DFT results

We ran HSE06 on CoRhAg$_{14}$ [Cmmm] (remark: doubtful: it includes the strain energy of another functional's geometry) and found that its enthalpy of formation is 0.09 eV atom⁻¹.